PtPd6Au (Fm-3m, cubic) was studied in LDA, where its mean density of states in a window of roughly ±0.2 eV centred on EF equals 1.690 states/eV per atom.